With hybrid DFT (HSE06), we obtain for the (001) face of Ge1 La1 Rh1 (No. 12) (10.4 Å film) a density of electronic states g(E) within roughly 0.2 eV on either side of the Fermi level of 0.401 states/eV per atom.
Calculations on the (10-10) face of Ag3 In1 Mg2 (No. 164) (16.2 Å film) with DFT (PBEsol) yield a density of electronic states g(E) within roughly 0.2 eV on either side of the Fermi level of 0.312 states/eV per atom.
With hybrid DFT (HSE06), we obtain for the (100) face of N4 W3 Zr3 (No. 5) (11.8 Å film) a density of electronic states g(E) within roughly 0.2 eV on either side of the Fermi level of 0.303 states/eV per atom.
With r2SCAN+rVV10, we obtain for W2Se3Te (Pm) a density of electronic states g(E) within roughly 0.2 eV on either side of the Fermi level of 0.128 states/eV per atom.
Calculations on the (0001) face of Al3 Rh1 (No. 194) (7.7 Å film) with rev-vdW-DF2 yield a density of electronic states g(E) within roughly 0.2 eV on either side of the Fermi level of 0.592 states/eV per atom.
Calculations on the (100) face of Hf5 N5 Ti1 (No. 12) (9.4 Å film) with DFT (PBEsol) yield a density of electronic states g(E) within roughly 0.2 eV on either side of the Fermi level of 0.526 states/eV per atom.
With TM, we obtain for the (10-10) face of Hf1 Sn1 Zr1 (No. 189) (6.7 Å film) a density of electronic states g(E) within roughly 0.2 eV on either side of the Fermi level of 1.435 states/eV per atom.
With hybrid DFT (HSE06), we obtain for the (010) face of In1 Ir1 (No. 12) (6.7 Å film) a density of electronic states g(E) within roughly 0.2 eV on either side of the Fermi level of 0.417 states/eV per atom.
Calculations on a slab model of the (001) surface of Pt2 Ta1 (about 10 Å thick, with Ni for the outermost Pt) with DFT (r2SCAN) yield a density of electronic states g(E) within roughly 0.2 eV on either side of the Fermi level of 0.626 states/eV per atom.
Calculations on the (100) face of Nb1 Ta2 W5 (No. 139) (4.5 Å film) with HSE12s yield a density of electronic states g(E) within roughly 0.2 eV on either side of the Fermi level of 0.959 states/eV per atom.
Calculations on Ag1 Pt2 Sc4 (No. 166) with DFT (PBEsol) yield a density of electronic states g(E) within roughly 0.2 eV on either side of the Fermi level of 0.819 states/eV per atom.
Calculations on the (101) face of Ba1 Ca1 Sr4 (No. 123) (13.3 Å film) with hybrid DFT (HSE06) yield a density of electronic states g(E) within roughly 0.2 eV on either side of the Fermi level of 1.223 states/eV per atom.
With DFT (PBEsol), we obtain for the (100) face of Ag2 Ga1 Ge1 Sr1 (No. 107) (6.7 Å film) a density of electronic states g(E) within roughly 0.2 eV on either side of the Fermi level of 0.540 states/eV per atom.
Calculations on CoPtCu (I4mm) with PBEsol+SOC yield a density of electronic states g(E) within roughly 0.2 eV on either side of the Fermi level of 0.948 states/eV per atom, a max. atomic spin moment m_s of 1.742 μB and a maximum absolute site-resolved orbital moment m_orb of 0.067 μB.
With hybrid DFT (HSE06), we obtain for Mg5Ag4Cu (P4/mmm) a density of electronic states g(E) within roughly 0.2 eV on either side of the Fermi level of 0.234 states/eV per atom.
With hybrid DFT (HSE06), we obtain for Mo2 Ta3 W1 (No. 123) a density of electronic states g(E) within roughly 0.2 eV on either side of the Fermi level of 0.639 states/eV per atom.
With DFT (PBEsol), we obtain for the (101) surface of Hf5SnSb2 (I4/mcm) (12.5 Å film) a density of electronic states g(E) within roughly 0.2 eV on either side of the Fermi level of 0.840 states/eV per atom.
Calculations on the (001) face of Ag2 Ca1 Mg4 (No. 136) (9.1 Å film) with DFT (PBEsol) (remark: doubtful) yield a density of electronic states g(E) within roughly 0.2 eV on either side of the Fermi level of 0.373 states/eV per atom.
Calculations on the (101) surface of ScZr2Ni2 (P4/mbm) (10.4 Å film) with DFT (PBEsol) yield a density of electronic states g(E) within roughly 0.2 eV on either side of the Fermi level of 1.066 states/eV per atom.
With DFT-LDA, we obtain for a (110) film of CrIr4 (about 8 Å thick ({210} on the underlying cubic axes), with Au for the outermost Ir) a density of electronic states g(E) within roughly 0.2 eV on either side of the Fermi level of 1.266 states/eV per atom, a spin polarisation near the Fermi level of 1.96 % and a max. atomic spin moment m_s of 0.862 μB.
Calculations on Ag1 Pd2 W1 (No. 123) with hybrid DFT (HSE06) yield a density of electronic states g(E) within roughly 0.2 eV on either side of the Fermi level of 0.392 states/eV per atom and a mean carrier speed at the Fermi energy of 7.269 10⁵ m/s.
With DFT (r2SCAN), we obtain for a slab model of the (100) surface of C5 Ta2 Zr3 (about 14 Å thick ({211} on the underlying cubic axes), with Cr for the outermost Ta) a density of electronic states g(E) within roughly 0.2 eV on either side of the Fermi level of 0.284 states/eV per atom, a spin polarisation near the Fermi level of -4.86 % and a max. atomic spin moment m_s of 2.405 μB.
Calculations on the (010) face of C1 Si3 Sn2 (No. 8) (7.7 Å film) with DFT (r2SCAN) yield a density of electronic states g(E) within roughly 0.2 eV on either side of the Fermi level of 0.449 states/eV per atom.
With DFT-LDA, we obtain for the (10-11) surface of Ca4S3 (R-3m) (6.8 Å film) (remark: doubtful) a density of electronic states g(E) within roughly 0.2 eV on either side of the Fermi level of 0.465 states/eV per atom.